Simulation summary

Crystal & System & Method & Remark & Result \\
\hline
TiN (100), bare & reaction MoCl5 → MoCl4* + Cl* at a full inhibitor layer of butanethiol (bound by BuSH → C4H9S* + ½ H2; 5.6 per nm²), less one molecule per cell,, slab cell with a surface area of 1.78 nm² & optB88-vdW//r2SCAN+rVV10 & not checked against measurements; other bonds change too; the inhibitors move aside, over an unknown barrier; the reference layer relaxed to a lower form; the top may be a constrained point on the way into the layer & transition-state energy relative to the separated reactants 0.19 eV; ΔETS, inhibited minus uninhibited surface, each at its best site 5.26 eV \\
bare Mo(110) & reaction Ru(tmm)(CO)3 → Ru(tmm)(CO)3* (between the inhibitors; Ru(tmm)(CO)3 = tricarbonyl(trimethylenemethane)ruthenium) at a full inhibitor layer of ethanol (bound by EtOH → C2H5O* + ½ H2; 5.9 per nm²), 1.54 nm² cell & r2SCAN+rVV10 & not checked against measurements; the inhibitors move aside, over an unknown barrier; the top may be a constrained point on the way into the layer & transition-state energy relative to the separated reactants 0.76 eV; surface reaction barrier starting from the adsorbed state 1.24 eV \\
organosilicate glass (SiCOH) with CH2 as a quarter of its bridges (modelled as Si32C16O48H32) & reaction Si-O + HBr → Si-Br + H-O of one molecule with one Si-O bond, at one 1.6 Å bond picked as typical, with the attacked Si bonded to 4 O, and the leaving O to 2 Si at an angle of 158° to the bond & PBE0-D3(BJ) on r2SCAN+rVV10 geometries & barely checked against measurements; the glass is a bond-switching model; probably about 0.2 eV too low, to judge by coupled cluster on molecules; the attacked bond doesn't fully break & relative TS energy ΔETS (w.r.t. the gas-phase reactant and guest-free glass) 1.64 eV; Ea (from the molecule's lowest state next to the bond) 2.07 eV \\
amorphous HfO2 surface bearing 6.7 OH groups per nm² & reaction O-H* + Hf(NEtMe)4 → O-Hf(NEtMe)3* + HNEtMe (Hf(NEtMe)4 = tetrakis(ethylmethylamido)hafnium) at a full inhibitor layer of (dimethylamino)trimethylsilane (bound by SiMe3(NMe2) + H* → SiC3H9* + C2H7N; 2.5 per nm²), slab cell with a surface area of 1.19 nm² & rev-vdW-DF2//r2SCAN+rVV10 & not checked against measurements; a surface atom is drawn up, over an unknown barrier; from a constrained structure, not a true saddle; one patch of a glass that a learned potential made; the top may be a constrained point on the way into the layer & transition-state energy relative to the separated reactants 0.79 eV; surface reaction barrier starting from the adsorbed state 1.59 eV; ΔETS, inhibited minus uninhibited surface, each at its best site 2.54 eV \\
bare Ru(0001) surface & reaction Ru(tmm)(CO)3 → C7H5O3Ru* + H* (by C-H scission; Ru(tmm)(CO)3 = tricarbonyl(trimethylenemethane)ruthenium) at a full inhibitor layer of methanesulfonic acid (bound by MeSO3H → CH3SO3* + ½ H2; 5.7 per nm²), less one molecule per cell,, slab cell with a surface area of 1.57 nm² & r2SCAN+rVV10 & not checked against measurements; the inhibitors move aside, over an unknown barrier & transition-state energy relative to the separated reactants 1.82 eV; surface reaction barrier starting from the adsorbed state 2.48 eV; ΔETS, inhibited minus uninhibited surface, each at its best site 5.46 eV; energy change of reaction from isolated reactants to adsorbed products 1.54 eV \\
bare W(110) surface & reaction Mo(CO)6 → Mo(CO)5* + CO* at a full inhibitor layer of ethanethiol (bound by EtSH → C2H5S* + ½ H2; 6.1 per nm²), slab cell with a surface area of 1.48 nm² & r2SCAN+rVV10 & not checked against measurements; the inhibitors move aside, over an unknown barrier & transition-state energy relative to the separated reactants 2.00 eV; surface reaction barrier starting from the adsorbed state 2.36 eV; ΔETS, inhibited minus uninhibited surface, each at its best site 7.60 eV; energy change of reaction from isolated reactants to adsorbed products -0.01 eV \\
OH-terminated SiO2(101) (α-cristobalite, single silanols, 4.9 OH nm⁻²) & etch step (*O)SnF3 + HF(g) + H2O(g) → *OH + H2O(g) + SnF4(g) (HF breaking the last Sn-O back bond, with H2O as the proton's relay; once the site has reacted with 2 HF; Sn in place of the reacting Si atom; the site also has a dative bond to *OH), 1.63 nm² slab model & HSE06-D3(BJ)//r2SCAN+rVV10 with a ωB97M-V cluster correction & r2SCAN+rVV10 missed its lab check on barriers; a barrierless path may exist; a higher saddle may lie on the way; the saddle covers only a later part of the step & transition-state energy relative to the separated reactants -0.45 eV \\
Al2O3 glass & reaction Al-O + H2 → Al-H + H-O of one molecule with one Al-O bond, one representative bond, d(Al–O) = 1.79 Å, forming ∠Al–O–Al = 121° and 129°, attacked Al bound to 5 O, leaving O to 3 Al & PBE0-D3(BJ) on r2SCAN+rVV10 geometries & barely checked against measurements; a learned potential made the glass; probably about 0.2 eV too low, to judge by coupled cluster on molecules; the search is unsure in glasses with a metal; the attacked bond doesn't fully break; a higher saddle may lie on the way & relative TS energy ΔETS (w.r.t. the gas-phase reactant and guest-free glass) 2.42 eV \\
amorphous Si3N4 with 4.3 NH2 and 4.3 NH per nm² & reaction N-H* + SiHCl3 → N-SiHCl2* + HCl, 1.16 nm² cell & optB88-vdW//r2SCAN+rVV10 & r2SCAN+rVV10 missed its lab check on barriers; its edge-sharing tetrahedra may be unusually reactive; one patch of a glass that a learned potential made; the slab has a lower form & transition-state energy relative to the separated reactants -0.42 eV \\
bare Co(0001) surface & reaction CoCp2 → Co(C5H5)* + C5H5* (CoCp2 = bis(cyclopentadienyl)cobalt) at a full inhibitor layer of (dimethylamino)trimethylsilane (bound by SiMe3(NMe2) → SiC5H14N* + ½ H2; 2.0 per nm²), less one molecule per cell,, slab cell with a surface area of 1.47 nm² & r2SCAN+rVV10 & not checked against measurements; from a constrained structure, not a true saddle; the inhibitors move aside, over an unknown barrier & transition-state energy relative to the separated reactants 0.06 eV; surface reaction barrier starting from the adsorbed state 1.20 eV; ΔETS, inhibited minus uninhibited surface, each at its best site 1.24 eV \\
GeS2 glass & reaction Ge-S + H2O → Ge-OH + H-S of one molecule with one Ge-S bond, search over bonds of this kind, lowest result & rev-vdW-DF2 on r2SCAN+rVV10 geometries & barely checked against measurements; a learned potential made the glass; probably about 0.2 eV too low, to judge by coupled cluster on molecules; the attacked bond doesn't fully break & relative TS energy ΔETS (w.r.t. the gas-phase reactant and guest-free glass) -0.17 eV \\
porous organosilicate glass (SiCOH) with two methyl groups to three Si (modelled as Si27C18O45H54) & reaction Si-O + HCl → Si-Cl + H-O of one molecule with one Si-O bond, at one 1.61 Å bond picked as typical, with the attacked Si bonded to 4 O, and the leaving O to 2 Si at an angle of 149° to the bond & r2SCAN+rVV10 & barely checked against measurements; the glass is a bond-switching model; probably about 0.2 eV too low, to judge by coupled cluster on molecules & relative TS energy ΔETS (w.r.t. the gas-phase reactant and guest-free glass) 1.33 eV; Ea (from the molecule's lowest state next to the bond) 1.73 eV \\
bare Cu(111) & reaction Hf(NEtMe)4 → C12H31HfN4* + H* (by C-H scission; Hf(NEtMe)4 = tetrakis(ethylmethylamido)hafnium) at a full inhibitor layer of butanethiol (bound by BuSH → C4H9S* + ½ H2; 6.1 per nm²), less one molecule per cell,, 1.48 nm² cell & rev-vdW-DF2//r2SCAN+rVV10 & not checked against measurements; an unconfirmed saddle & transition-state energy relative to the separated reactants 1.85 eV; surface reaction barrier starting from the adsorbed state 2.43 eV; ΔETS, inhibited minus uninhibited surface, each at its best site 2.61 eV \\
amorphous SiCN:H dielectric whose H atomic fraction is 39% (represented by Si36N22C28H54) & reaction Si-CH3 + NH3 → Si-NH2 + CH4 of one molecule with one Si-CH3 bond, attack at the Si of one SiN2C2 unit, 1.87 Å bond taken as typical, leaving C attached to 3 H and 1 Si at 107°, 111° and 115° to this bond & PBE0-D3(BJ) on r2SCAN+rVV10 geometries & barely checked against measurements; the glass is a bond-switching model; probably about 0.2 eV too low, to judge by coupled cluster on molecules & relative TS energy ΔETS (w.r.t. the gas-phase reactant and guest-free glass) 2.24 eV \\
amorphous Ta2O5 with 4.7 OH per nm² & reaction O-H* + Hf(NMe2)4 → O-Hf(NMe2)3* + HNMe2 (Hf(NMe2)4 = tetrakis(dimethylamido)hafnium) at a full inhibitor layer of (dimethylamino)trimethylsilane (bound by SiMe3(NMe2) + H* → SiC3H9* + C2H7N; 3.9 per nm²), less one molecule per cell,, 1.27 nm² cell & ωB97M-V//r2SCAN+rVV10 & not checked against measurements; an unconfirmed saddle; one patch of a glass that a learned potential made; the slab has a lower form & transition-state energy relative to the separated reactants -0.59 eV; surface reaction barrier starting from the adsorbed state 0.08 eV \\